DFT results

Q: What does DFT-PBEsol give for BiP [R3m]?
A: The lowest optical phonon at the zone centre (negative if imaginary) is 122.4 cm⁻¹.

Task: estimate the DFT-PBE result for Zn5Se2Te3 [R3m] (-2% biaxial strain in the (10-10) plane).
Answer: volume 26.4 Å³/atom

Q: What does DFT-PBEsol give for SnZr5N8 [R-3m]?
A: The mean electron effective mass is 0.38 m_e.

Q: What does DFT-r2SCAN give for Mn2Ta2O7 [Fd-3m] (no spin)?
A: The calculated band gap is 0.00 eV.

Q: What does DFT-PBEsol give for Ba2TaRuO6 [P4/mmm]?
A: The net magnetic moment is 0.10 μB/atom.

Q: What does DFT-PBE give for Sr2HfTiO6 [Amm2] (remark: doubtful)?
A: The hole mass (harmonic mean over directions) is 1.326 m_e.

Q: What does DFT-PBEsol give for WNb2Mo3Co7 [R3m] (under biaxial strain of -0.75% in the (11-20) plane)?
A: The density of states within about 0.4 eV of the Fermi level is 1.160 states/eV per atom, the spin polarisation near the Fermi level is -5.70 %, the largest spin moment on one atom is 0.954 μB, the energy relative to the unstrained cell is 2.403 meV/atom and the mean in-plane stress, positive in tension is -4.154 GPa.

Q: What does WC give for Ag2CuSn [P3m1] (under an applied pressure of 7.5 GPa)?
A: The density of states within about 0.2 eV of the Fermi level is 0.330 states/eV per atom.